DFT results

Compound, Space group, Method, Remark, Formation energy per atom [eV per atom]
TiRhAu, C2/c, PET-OMat-S (machine-learned potential), -, -0.53
K₂Na₂ZrSe₄, "C2/m, no. 12", r2SCAN meta-GGA, -, -1.38
CaLaRh₂, "Fm3̄m, no. 225", DFT (PBEsol), -, -0.44
Cu4SiGeS4Te2, Cm, DFT-LDA, doubtful: it includes the strain energy of another functional's geometry, -0.33